Calculations on Cd at a substitutional site in Al in Fm-3m, cubic with DFT-r2SCAN yield a magnetic moment of Cd of 0 μB, a relaxation volume of 6.9 Å³ and a shortest Cd-Al distance of 2.88 Å.